[LDA] TiHfPbSrO₆ (I4̄) (remark: doubtful: the cell and its end members may not have kept one structure): E_mix (ref. Sr₂HfTiO₆ and Pb₂HfTiO₆, both I4/m) = -0.731 meV/atom